1. Cl-passivated Si(001)-2×1, reaction BH3(g) + Cl* → BH2* + HCl(g) (exchange with a surface group; the two bonds swap partners) at a surface Si atom, A_cell = 2.36 nm²: transition-state theory on HSE06-D3(BJ)//r2SCAN+rVV10 (remark: not checked against measurements) log10 of the reaction rate per free site (s⁻¹) from the gas phase at 1 Torr and 400 °C -8.7, log10 of the reaction rate per free site (s⁻¹) from the gas phase at 1 Torr and 600 °C -6.0, log10 of the reaction rate per free site (s⁻¹) from the gas phase at 1 Torr and 800 °C -4.3, log10 of the reaction rate per free site (s⁻¹) from the gas phase at 1 Torr and 1000 °C -3.0
2. OH-terminated α-cristobalite SiO2(101), 4.9 single SiOH/nm², reaction O-Hf(C5H5)(NMe2)2* + H2O2 → O-Hf(C5H5)(NMe2)(OOH)* + HNMe2 (co-reactant's ligand exchange; following O-H* + HfCp(NMe2)3 → O-Hf(C5H5)(NMe2)2* + HNMe2; the grafted Hf is bonded to one O of the surface), in-plane supercell area 1.63 nm²: transition-state theory on RPBE//r2SCAN+rVV10 (remark: r2SCAN+rVV10 missed its lab check on barriers; a barrierless path may exist) log10 of the reaction rate per free site in s⁻¹ from the gas at 1 Torr and 100 °C -6.3, log10 of the reaction rate per free site in s⁻¹ from the gas at 1 Torr and 200 °C -4.9, log10 of the reaction rate per free site in s⁻¹ from the gas at 1 Torr and 300 °C -4.0, log10 of the reaction rate per free site in s⁻¹ from the gas at 1 Torr and 400 °C -3.4, log k (base 10, s⁻¹) referenced to the adsorbed state, T = 100 °C 3.4, log k (base 10, s⁻¹) referenced to the adsorbed state, T = 200 °C 5.2